Compound & Symmetry & experiment & Method & Remark & Enthalpy of formation [eV atom⁻¹] \\
\hline
WMo5N6 & P-3m1 & - & PBE & - & -0.38 \\
Cs₃Rb₅MnO₆ & Cc, #9 & - & PBE+U & - & -1.40 \\
SnGeSi₂O₈ & C2/m, #12 & - & LDA & doubtful: it includes the strain energy of another functional's geometry & -2.47 \\
LuAgTa4O12 & P-1 & - & vdW-DF-C09 & doubtful: it includes the strain energy of another functional's geometry & -3.02 \\
Tl4C3 & R-3m & - & MS2 & doubtful: it includes the strain energy of another functional's geometry & 1.61 \\
Hf2Ti2C3N & R3m & - & PBEsol & - & -1.29 \\
YAu₃ & Pm3̄m, #221 & - & LDA & - & -0.59 \\
Mn₂HgPb & P4/mmm, #123 & - & PET-OMat-S (machine-learned potential) & not the ground state & 0.40 \\
Ge₂Sb₂STe₄ & Cm, #8 & - & PBE & - & -0.07 \\
C54 titanium disilicide & - & formation enthalpy -42.9 kcal/mol, or -0.62 eV/atom (orthorhombic) & PBE & doubtful: it includes the strain energy of another functional's geometry & -0.55 \\
TaCoNi₈Al₂ & P4/mmm, #123 & - & PBE & - & -0.41 \\
In₂GaSb₃ & P3m1, #156 & - & PBEsol & - & -0.07 \\
BaHgSe₂ & R3̄m, #166 & - & PBE & - & -1.09 \\
anatase TiO2 & I41/amd & formation enthalpy -938.7 kJ/mol (anatase, 298 K) & rSCAN & - & -3.39 \\
In₂PBr & R3m, #160 & - & PBEsol+D3 & - & -0.24 \\
Pt3In7 & Im-3m & - & r2SCAN & - & -0.53 \\
Co₃Ni₂Si₁₀ & C2/m, #12 & - & PBE & - & -0.46 \\
PdPtSbBi & P3m1, #156 & - & LDA & doubtful: it includes the strain energy of another functional's geometry & -0.36 \\
AuCuIn₄ & I422, #97 & - & r2SCAN & doubtful: it includes the strain energy of another functional's geometry & -0.11 \\
PtMn₂ & Immm, #71 & - & PBE & not the ground state; doubtful & -0.04 \\
Mg₅Pb & R32, #155 & - & PET-OMAD-S (machine-learned potential) & - & -0.04 \\
Al₇N₂P₃As₂ & Cm, #8 & - & PBEsol & - & -0.60 \\
W₃PtS₈ & P6̄m2, #187 & - & r²SCAN+rVV10 & doubtful: it includes the strain energy of another functional's geometry & -0.66 \\
Ga2SbCl & P-6m2 & - & rev-vdW-DF2 & - & -0.26 \\
GaNbS4 & R-3m & - & PET-MAD-S 1.6 (machine-learned potential) & - & -0.52 \\
cubic LaTiO3 & Pm-3m & - & LAK & doubtful: it includes the strain energy of another functional's geometry & -3.52 \\
TiPtZn2 & Fm-3m & - & r2SCAN & - & -0.52 \\
potassium tungstate & Fd3̄m, #227 & K2WO4 (C2/m): formation enthalpy -1510.3 kJ/mol & PBE & - & -2.17 \\
In5AlP6 & P-4m2 & - & WC & doubtful: it includes the strain energy of another functional's geometry & -0.25 \\
Ga₂Al₃Sb₄As & R3m, #160 & - & PBEsol & doubtful: it includes the strain energy of another functional's geometry & -0.16 \\
YNb₃C₃ & P6̄m2, #187 & - & PET-OMAD-S (machine-learned potential) & doubtful: it relaxed to a cell whose proportions differ from the given one's by over 8% & 0.10 \\
PbMgSSe & P3m1, #156 & - & PBEsol & - & -0.76 \\